Simulation summary

Formula	Symmetry	Method	Result
C6H10	P-1	r2SCAN+rVV10	elastic stiffness C11 26.1 GPa; elastic stiffness C12 6.0 GPa; elastic stiffness C13 3.8 GPa; elastic stiffness C22 24.6 GPa; elastic stiffness C23 4.6 GPa; elastic stiffness C33 17.7 GPa
YAu8Al4	I4/mmm	r2SCAN	elastic stiffness C11 190 GPa; elastic stiffness C12 95.1 GPa; elastic stiffness C13 81.3 GPa; elastic stiffness C33 159 GPa; elastic stiffness C44 19.4 GPa; elastic stiffness C66 42.0 GPa
La6As5Se	C2/m	r2SCAN+rVV10	elastic stiffness C11 129 GPa; elastic stiffness C12 38.2 GPa; elastic stiffness C13 52.3 GPa; elastic stiffness C22 129 GPa; elastic stiffness C23 52.4 GPa; elastic stiffness C33 114 GPa
Sr2GaSn2	C2/m	r2SCAN	elastic stiffness C44 25.2 GPa; elastic stiffness C55 25.1 GPa; elastic stiffness C66 16.5 GPa; elastic stiffness C15 0.2 GPa; elastic stiffness C25 2.9 GPa; elastic stiffness C35 -0.2 GPa
Zr2Ti3In3	Immm	r2SCAN	elastic stiffness C11 125 GPa; elastic stiffness C12 84.1 GPa; elastic stiffness C13 82.2 GPa; elastic stiffness C22 130 GPa; elastic stiffness C23 67.2 GPa; elastic stiffness C33 155 GPa
LaFeGe2	P-1	r2SCAN	elastic stiffness C44 53.9 GPa; elastic stiffness C55 48.6 GPa; elastic stiffness C66 37.0 GPa; elastic stiffness C14 10.1 GPa; elastic stiffness C15 1.9 GPa; elastic stiffness C16 7.2 GPa
Sc2IrPt3Ge4	P-4m2	r2SCAN	elastic stiffness C11 198 GPa; elastic stiffness C12 134 GPa; elastic stiffness C13 131 GPa; elastic stiffness C33 253 GPa; elastic stiffness C44 29.0 GPa; elastic stiffness C66 86.6 GPa
Bi4ZnO9	P2/c	r2SCAN	elastic stiffness C46 1.6 GPa
Nb2FeGa3	P63/mmc	r2SCAN	elastic stiffness C11 289 GPa; elastic stiffness C12 107 GPa; elastic stiffness C13 100 GPa; elastic stiffness C33 307 GPa; elastic stiffness C44 104 GPa
KIrCl6	F-43m	r2SCAN+rVV10	elastic stiffness C11 20.6 GPa; elastic stiffness C12 15.3 GPa; elastic stiffness C44 9.1 GPa
Cu2Ga2Te3Se	C2	r2SCAN+rVV10	elastic stiffness C46 -0.3 GPa
MoGeAs	C2/m	r2SCAN	elastic stiffness C44 129 GPa; elastic stiffness C55 105 GPa; elastic stiffness C66 92.3 GPa; elastic stiffness C15 9.2 GPa; elastic stiffness C25 19.6 GPa; elastic stiffness C35 -14.1 GPa
RbGeB3O7	Pna21	r2SCAN	elastic stiffness C11 66.2 GPa; elastic stiffness C12 19.7 GPa; elastic stiffness C13 17.6 GPa; elastic stiffness C22 38.8 GPa; elastic stiffness C23 14.5 GPa; elastic stiffness C33 125 GPa
Sr3Cu2Ge4	C2/m	r2SCAN	elastic stiffness C11 95.8 GPa; elastic stiffness C12 32.0 GPa; elastic stiffness C13 36.8 GPa; elastic stiffness C22 122 GPa; elastic stiffness C23 36.5 GPa; elastic stiffness C33 106 GPa
MgNi2Sn	Fm-3m	r2SCAN	elastic stiffness C11 164 GPa; elastic stiffness C12 112 GPa; elastic stiffness C44 89.0 GPa
Au12Ge	Im-3	r2SCAN	elastic stiffness C11 180 GPa; elastic stiffness C12 118 GPa; elastic stiffness C44 10.2 GPa
Ba3MgSi2	Ibam	r2SCAN	elastic stiffness C11 41.1 GPa; elastic stiffness C12 22.3 GPa; elastic stiffness C13 8.4 GPa; elastic stiffness C22 46.6 GPa; elastic stiffness C23 23.1 GPa; elastic stiffness C33 48.6 GPa
Mg4Co7As6	Im-3m	r2SCAN	elastic stiffness C11 244 GPa; elastic stiffness C12 67.5 GPa; elastic stiffness C44 82.4 GPa
Cu2GeSe4	I-42m	r2SCAN	elastic stiffness C11 44.4 GPa; elastic stiffness C12 32.2 GPa; elastic stiffness C13 40.7 GPa; elastic stiffness C33 60.2 GPa; elastic stiffness C44 18.8 GPa; elastic stiffness C66 17.9 GPa
Mo2(PO4)3	P1	r2SCAN+U	elastic stiffness C24 13.2 GPa; elastic stiffness C25 -13.9 GPa; elastic stiffness C26 2.8 GPa; elastic stiffness C34 7.9 GPa; elastic stiffness C35 -6.0 GPa; elastic stiffness C36 0.6 GPa
Rb2LiSbCl6	Fm-3m	r2SCAN+rVV10	elastic stiffness C11 46.2 GPa; elastic stiffness C12 16.4 GPa; elastic stiffness C44 13.2 GPa
Ag3PO4	Pmn21	r2SCAN	elastic stiffness C44 7.5 GPa; elastic stiffness C55 0.9 GPa; elastic stiffness C66 28.0 GPa
CrPTe	P213	r2SCAN	elastic stiffness C11 181 GPa; elastic stiffness C12 34.5 GPa; elastic stiffness C44 54.2 GPa
Mg2Ni2Sn	Immm	r2SCAN	elastic stiffness C11 198 GPa; elastic stiffness C12 74.6 GPa; elastic stiffness C13 62.5 GPa; elastic stiffness C22 194 GPa; elastic stiffness C23 48.3 GPa; elastic stiffness C33 99.4 GPa
Zr5ZnSb3	P63/mcm	r2SCAN	elastic stiffness C11 232 GPa; elastic stiffness C12 75.6 GPa; elastic stiffness C13 59.6 GPa; elastic stiffness C33 243 GPa; elastic stiffness C44 64.9 GPa
SrLaFeSnO6	Pc	r2SCAN+U	elastic stiffness C11 283 GPa; elastic stiffness C12 115 GPa; elastic stiffness C13 130 GPa; elastic stiffness C22 255 GPa; elastic stiffness C23 108 GPa; elastic stiffness C33 268 GPa
Y3AgGa2	P-3m1	r2SCAN	elastic stiffness C11 125 GPa; elastic stiffness C12 49.8 GPa; elastic stiffness C13 41.3 GPa; elastic stiffness C33 132 GPa; elastic stiffness C44 27.4 GPa; elastic stiffness C14 -12.6 GPa
C2PN3Cl4	Cmcm	r2SCAN+rVV10	elastic stiffness C44 1.9 GPa; elastic stiffness C55 2.2 GPa; elastic stiffness C66 6.7 GPa
LaY2Ni4Al2	C2/m	r2SCAN	elastic stiffness C44 54.5 GPa; elastic stiffness C55 32.7 GPa; elastic stiffness C66 26.6 GPa; elastic stiffness C15 -7.4 GPa; elastic stiffness C25 -7.3 GPa; elastic stiffness C35 17.4 GPa
Sr2CaAl	P4mm	r2SCAN	elastic stiffness C11 42.5 GPa; elastic stiffness C12 5.6 GPa; elastic stiffness C13 11.0 GPa; elastic stiffness C33 38.1 GPa; elastic stiffness C44 15.6 GPa; elastic stiffness C66 15.1 GPa
Rh2PtGe4	C2/m	r2SCAN	elastic stiffness C46 8.4 GPa
Ag4P2S7	C2/c	r2SCAN	elastic stiffness C11 67.2 GPa; elastic stiffness C12 29.9 GPa; elastic stiffness C13 22.4 GPa; elastic stiffness C22 59.3 GPa; elastic stiffness C23 19.1 GPa; elastic stiffness C33 53.1 GPa